Calculated properties

low-density amorphous InGaZnO4 (5.53 g/cm³), O atom (of a hydroxyl; neighbours Ga at 1.87 Å (which has 3 O), In at 2.18 Å (5 O); H at 0.984 Å; 0.98 Å from the defect) at an O vacancy holding two H (charge +2; as one H on metal and a hydroxyl; the missing O was bonded to 3 In and 1 Ga; nearest metals Ga at 1.9 Å, In at 2.3 Å, In at 2.4 Å, In at 2.6 Å and In at 3.5 Å) by LAK on r²SCAN geometries (remark: such values missed their lab check; a learned potential made the glass; includes a lasting rearrangement of the glass) => ¹⁷O NMR quadrupolar coupling parameter C_Q 7.02 MHz, asymmetry parameter of the nuclear quadrupole interaction 0.56